Calculated properties

r²SCAN+rVV10 run on RbCdBr3 (rubidium cadmium bromide) (space group I4/mcm) finished: density = 4.57 g/cm³, cohesive energy = 2.75 eV per atom [experimental value: RbCdBr3 (NH4CdCl3 type, Pnma): density 4.68 g/cm³]
PBEsol run on CsLaZr2O6 (space group Pmc21) finished: density = 6.39 g/cm³
HSE06 run on MgSbO4B (space group Pnma) finished: enthalpy of formation = -2.15 eV per atom
r2SCAN run on PtNaAs (space group P21/c) finished: enthalpy of formation = -0.59 eV per atom